The (10-10) facet of trigonal Ba2NbS6Ti [P-3m1] (slab thickness = 11.7 Å) was studied in WC, where its density of states within about 0.2 eV of the Fermi energy equals 0.106 states/eV per atom.